DFT results

α-cristobalite SiO₂(101) slab with 4.9 single Si–OH groups per square nanometer of surface, reaction O-Sn(NMe2)3* + H2O2 → O-Sn(NMe2)2(OOH)* + HNMe2 (co-reactant's ligand exchange; following O-H* + Sn(NMe2)4 → O-Sn(NMe2)3* + HNMe2; the grafted Sn is bonded to one O of the surface), computational cell spanning 1.63 nm^2 | RPBE//r2SCAN+rVV10 (remark: r2SCAN+rVV10 missed its lab check on barriers) | activation energy from the adsorbed state: 0.40 eV | saddle-point energy relative to the reactant asymptote: 0.06 eV | transition-state energy relative to the adsorbed products: 0.49 eV | overall barrier height including desorption, max(Ej − Ei) over all states i and later states j: 0.40 eV
CH₃CH(C)NCHCNC(CH)CH₂(ads) → CH₃CH(C)NCHCNCCH₂(ads) + CH(ads) on Ni(111) | r2SCAN+rVV10//rev-vdW-DF2 (remark: not checked against measurements) | reaction energy with each species adsorbed separately: 0.34 eV
bixbyite indium sesquioxide, oxygen–hafnium complex (Oᵢ–Hf_In), charge 0, spin 1/2, on the In site with 6 O at a mean 2.19 Å, about C1 symmetry, nucleus: Hf with 7 O at 2.01 to 2.21 Å, part of the defect, 2.01 Å from the atom with the most spin | r2SCAN on HSE06 geometries (remark: this charge is never the stable one; the isotropic part lacks core polarization) | A_iso(¹⁷⁷Hf): -22.1 MHz | ¹⁷⁷Hf dipolar HFC A_dip (A∥ = A_iso + 2A_dip): -0.66 MHz
step in which adsorbed Al(CH₃)₂Cl₂ and adsorbed RuCl(CO)₃ react to give adsorbed Ru(CH₃)Cl(CO)₃ and adsorbed Al(CH₃)Cl₂ on Al/Ru-terminated RuAl(110) | harmonic transition-state theory on rev-vdW-DF2 (remark: this method missed its lab check on barriers; the barrier may be far too high, as the path may not begin at the reactant's lowest pose; the path may not begin at the reactant's pose) | log10 of the reverse rate constant in s⁻¹ at 300 °C, per site at unit coverages: -10.2
V_O in amorphous In-Al-Zn-O (In:Al:Zn = 3:1:2 at. ratio), electron chemical potential at the CBM, ½O₂ as the reservoir | HSE06 (relaxed in HSE06) (remark: a learned potential made the glass; not checked against measurements; some of its traps are shallow in r2SCAN, and may ionise in a larger cell) | σ of the defect formation energy E^f over all sampled sites for q = 0: 0.83 eV
rutile GeO2 (P42/mnm), Pt on Ge's site, charge +1, spin 1/2, about D2h symmetry, nucleus: Pt with 6 O at 1.91 to 1.95 Å, part of the defect and with the most spin | DD-PBE0 on HSE06 geometries | spin density integrated over the atom's Voronoi cell: 0.437 electrons
an extra Ni atom in amorphous HfAl2O5, charge 0, mean over cells' lowest sites | HSE06 on r2SCAN geometries (remark: not checked against measurements; a learned potential made the glass) | formation energy with μ_Ni set to the energy of an isolated Ni atom: -1.72 eV
excess Be atom dissolved in fluorosilicate glass (SiOF) at 7% F, charge state 0, averaged over cells | DD-PBE0 on r2SCAN geometries (remark: not checked against measurements; the glass is a bond-switching model; charge or spin leaves the guest in some cells; a lower path may be missing) | migration barrier over 10 Å from the lowest-energy site: 4.05 eV
H₃PO₄ + HfF₃(NH₂) → NH₃ + P(O)(OH)₂(OHfF₃) (in water), pure water as a continuum only, non-dissociated solutes at 1 mol/L | ωB97M-V/SMD//B3LYP-D4 (remark: checked against only a few measurements) | free energy of reaction ΔGr (T = 25 °C): -80.7 kJ/mol | reaction electronic energy: -94.8 kJ/mol
gas-phase adduct of MoF₅ with SiH₃N(CH₃)₂ preceding ligand exchange to Mo(N(CH₃)₂)F₄ and SiH₃F, doublet state | PW6B95-D3(BJ)//ωB97X-D3(BJ) (remark: not checked against measurements) | 298 K enthalpy referenced to the isolated reactants: -123.8 kJ/mol
am-Ga₂O₃, O atom (bonded to 3 Ga; 3.46 Å from the defect) (the higher in shift of 2 such) at an O vacancy (charge +2; the missing O was bonded to 3 Ga; nearest metals Ga at 1.6 Å, Ga at 2.0 Å, Ga at 2.1 Å, Ga at 3.6 Å and Ga at 3.6 Å) | r2SCAN meta-GGA (remark: not checked against measurements; a learned potential made the glass; includes a lasting rearrangement of the glass; without the cell's charged background, about 0.2 eV higher per unit of positive charge; with the core hole its sign may differ) | initial-state contribution to the O 1s binding energy shift from the average over O atoms in the defect-free film: 0.74 eV | change in the atom's initial-state O 1s binding energy on introducing the defect: -0.03 eV
gas-phase ligand exchange between MoH₂(O)Cl₂ and AlH₃ to form MoH₃(O)Cl and AlH₂Cl | ωB97X-D3(BJ) | length of the first reactant's molybdenum–chlorine bond undergoing reaction: 2.27 Å | MBO of the reacting Mo–Cl bond in reactant 1: 1.02 | atomic charge of Mo in the first reactant from Hirshfeld population analysis: 0.71 e | Al–H bond length (reacting bond, second reactant): 1.59 Å | Mayer's bond order for the reacting aluminum-hydrogen bond in the second-listed reactant: 0.95 | Hirshfeld charge on Al in the second reactant: 0.49 e
an antiparallel bilayer of GaSe-type AlSe on PtSe2 in AbC BaaB stacking, sites lettered from the bottom, anions in capitals, strained to a common lattice | optB86b-vdW (remark: not checked against measurements; sensitive to the choice of valence shells) | energy relative to AbC AccA stacking: -1.07 meV per unit cell | vertical distance between the nearest atomic planes of adjacent layers: 3.122 Å
AlBrI* → AlBr* + I* on the Al-terminated D0₂₃ ZrAl₃(110) surface | RPBE//rev-vdW-DF2 (remark: this method puts whole depositions too far uphill) | reaction energy with each species adsorbed separately: -0.04 eV
divanadium nitride (P3̄1m, #162), interstitial iron | r2SCAN meta-GGA (remark: not checked against measurements) | heat of solution of Fe from bulk iron: 3.93 eV
Mo(110)-(2×1)-O, 0.5 ML O in threefold hollow sites, one impact of a neutral 50 eV Ar atom, incident at 75° from the normal, on a line that passes 1.74 Å from O 1.1 Å above the top and 1.92 Å from O 1.1 Å above the top, slab at 0 K, at the moment of the greatest force on the projectile | r2SCAN molecular dynamics (remark: one trajectory, not a mean) | force on the incident particle: 18.0 eV/Å | internuclear distance between the projectile and the closest O atom: 1.66 Å | signed depth of the projectile from the uppermost host atom (positive downward): -2.41 Å | kinetic energy of the projectile: 38.71 eV
amorphous SnO₂ containing an H_i defect, simulation cell of 156 atoms, sample ID 4, Fermi level at the conduction band bottom, energies vs. ½H₂ | DD-PBE0 (remark: a learned potential made the glass; not checked against measurements) | formation energy E^f[X^q] of the lowest-energy site, q = +1: -1.64 eV | defect formation energy at the lowest-energy site (q = -1, only the hydride counted for q = -1): 0.08 eV
non-crystalline In–Ga–Zn oxide with [In]:[Ga]:[Zn] = 2:1:2, O atom (neighbours Ga at 1.84 Å (which has 4 O), Zn at 2.02 Å (5 O), Zn at 2.04 Å (4 O); 2.44 Å from the defect) at interstitial H (charge -1; as H on metal; nearest metals Zn at 1.7 Å, Ga at 2.0 Å, Zn at 2.0 Å, Ga at 3.1 Å and Zn at 3.2 Å) | LAK ΔSCF on r2SCAN geometries (remark: not checked against measurements; a learned potential made the glass; usually not the lowest form at this charge; without the cell's charged background, about 0.2 eV higher per unit of positive charge) | core-electron binding energy shift ΔCEBE of O 1s from the O mean in the defect-free film: -0.68 eV
amorphous InZnO_x (In/Zn = 1/3), O atom (bonded to 1 In and 4 Zn; 2.66 Å from the defect) at an O vacancy holding one H (charge -1; as H on metal; the missing O was bonded to 1 In and 3 Zn; nearest metals Zn at 1.9 Å, Zn at 2.1 Å, Zn at 2.1 Å, In at 2.2 Å and Zn at 3.1 Å) | r2SCAN meta-GGA (remark: such values missed their lab check; a learned potential made the glass; it may ionize in a larger cell; metals trap two of the electrons, and in HSE06 such forms are almost never as stable as charge +1) | electric quadrupole coupling constant C_Q of the O-17 nucleus: 1.42 MHz | electric-field-gradient (EFG) asymmetry η: 0.59
copper (Fm3̄m, #225), decohesion at a (100) layer of interstitial fluorine atoms, Γ_F = 3.92 nm⁻² (1 per 4 primitive 2D cells), cell charge q = 0, cleaved between atomic planes spaced by 1.79 Å | r2SCAN meta-GGA | energy per unit area to pull the two half-crystals rigidly apart by 0.25 Å: 0.175 J m⁻² | energy per unit area to pull the two half-crystals rigidly apart by 0.45 Å: 0.441 J m⁻² | energy per unit area to pull the two half-crystals rigidly apart by 0.49 Å: 0.497 J m⁻² | energy per unit area to pull the two half-crystals rigidly apart by 0.65 Å: 0.721 J m⁻² | energy per unit area to pull the two half-crystals rigidly apart by 0.9 Å: 1.033 J m⁻² | energy per unit area to pull the two half-crystals rigidly apart by 1.4 Å: 1.479 J m⁻²
H adsorbed on the Ni/Si-terminated (111) surface of NiSi with 6.0 preadsorbed I atoms per nm², periodic surface cell of 1.16 square nanometres | rev-vdW-DF2 (remark: this method missed its lab check on clean surfaces) | ΔEf (vs. H₂(g)): -0.22 eV | change in E_ads with respect to the pristine surface (positive = less strongly bound): 0.38 eV
bond-breaking step CH₃OH* → CH₃* + OH* on Ru(0001) with a pre-adsorbed PhEt layer of 1.3 nm⁻², 1.59 nm² cell, PhEt: ethylbenzene | r2SCAN+rVV10//rev-vdW-DF2 (remark: not checked against measurements) | reaction energy with each species adsorbed separately: -0.96 eV
product complex of the gas-phase protolysis ScCp2Cl + HI → ScCpClI + CpH, singlet state | ωB97X-D3(BJ) | H–C distance (bond formed in the reaction): 1.10 Å | Mayer bond order (MBO) of the H–C bond created during the reaction: 0.90
the reaction Ir(C2H4)2(Cp)* → Ir(cyclo[CCHCHCHCH])(C2H4)2* + H* on Si-terminated IrSi(011) (axes b < a < c) | rev-vdW-DF2 (remark: this method puts whole depositions too far uphill; an adsorbate's ring lies on the surface, and has nearly left its metal) | reaction energy with each species adsorbed separately: -0.80 eV
molybdenum phosphide (P6̄m2, #187), WC-type crystal, [0001] tensile test, cell otherwise free to relax | r2SCAN meta-GGA (remark: past the first instability in r2SCAN) | strain energy at 32.5% tensile strain: 881.6 meV per atom | strain energy at 35% tensile strain: 972.8 meV per atom | strain energy at 37.5% tensile strain: 1064.2 meV per atom | strain energy at 40% tensile strain: 1154.6 meV per atom | strain energy at 42.5% tensile strain: 1242.3 meV per atom
ZnInGaO4 (R3m), Sb on Ga's site, ordered model, neutral, 1e20 defects/cm³ | HSE06 (partly with r2SCAN force constants) + T-matrix and Boltzmann transport (remark: the same calculation in r2SCAN missed its lab check; the real, disordered material conducts heat much less well) | lattice contribution to the thermal conductivity in the c direction at 300 K: 12.4 W/m-K
clean adatom/rest-atom reconstructed Si(111)-(2×2) after uptake of 5.9 HCl/nm², removal of one surface atom as SiCl2(g), in-plane supercell area: 1.53 nm2 | RPBE//r2SCAN+rVV10 (remark: not checked against measurements; a rebuilt layer, which a real surface needn't reach; an upper bound) | E_removal (easiest site found, any ligands from the surface): 1.00 eV
amorphous In-Ga-Zn oxide (In:Ga:Zn = 1:3:6), O atom (bonded to 2 In and 2 Zn; 3.49 Å from the defect) at an O vacancy with one H 2.9 Å away (charge -1; as H on metal; the missing O was bonded to 1 Ga and 3 Zn; the metals nearest to the vacant site are Zn at 1.7 Å, Ga at 1.7 Å, Zn at 1.7 Å, Zn at 2.6 Å and Zn at 2.9 Å) | r2SCAN meta-GGA (remark: not checked against measurements; a learned potential made the glass; metals trap two of the electrons, and in HSE06 such forms are almost never as stable as charge +1; without the cell's charged background, about 0.2 eV higher per unit of positive charge; with the core hole its sign may differ) | initial-state contribution to the O 1s binding energy shift from the average over O atoms in the defect-free film: 0.08 eV | change in the atom's initial-state O 1s binding energy on introducing the defect: -0.10 eV
fluorinated monoclinic ZrO2(-111), with 18.0 F per nm², reaction Zr(CH3)2* + F* + CH4(g) → Zr(CH3)3* + HF(g) at a top Zr atom (originally bonded to 6 F; already out on the surface, 6.4 Å from its lattice site), in a rebuilt form of the surface, 1.33 nm² cell | HSE06-D3(BJ)//r2SCAN+rVV10 (remark: not checked against measurements; includes a rearrangement of the surface; the last uptake includes an O atom's return to its site; the surface has many rebuilt forms, and lower ones may exist; the surface is metastable, as it has a lower form) | reaction energy of ligand uptake: 2.27 eV
N_O substitutional defect near the SiO₂/Al₀.₂₅Ga₀.₇₅N interface, polar-face model, 5.5 Å from the N-face Al₀.₂₅Ga₀.₇₅N (0001̄) interface (interface 2) into the amorphous SiO₂, bonded to 2 Si | r2SCAN meta-GGA (remark: one site in one model; its depth differs with its charge; the same calculation in HSE06 missed its lab check) | U_eff = E(q+1) + E(q−1) − 2E(q) at q = 0: 0.48 eV
Hf₂Si₂O₅N₂ in non-crystalline form, reaction Si-O + NH3 → Si-NH2 + H-O of one molecule with one Si-O bond, one typical site, d(Si–O) = 1.65 Å, attacked Si bound to 2 O + 2 N, leaving O to 1 Si + 2 Hf, ∠(attacked–leaving–neighbor) = 85°, 133° | r2SCAN+rVV10 (remark: this method missed its lab check on reaction energies; a learned potential made the glass; other bonds change too; the search is unsure in glasses with a metal; includes a lasting rearrangement of the glass) | reaction energy relative to the gas-phase molecule and the pristine glass (negative = exothermic): 1.29 eV
aluminum (Fm3̄m, #225), interstitial iodine, most stable, I replaces an Al atom and kicks it out, 13 Al around I, host Al displaced off lattice sites, μ_I from HI decomposing to give off H₂ | RPBE on rescaled r2SCAN geometries (remark: not checked against measurements; the small cell strains the interstitial, raising its energy) | solution energy E_sol excluding zero-point energy: 5.87 eV | energy of dissolution (r2SCAN ZPVE included): 5.88 eV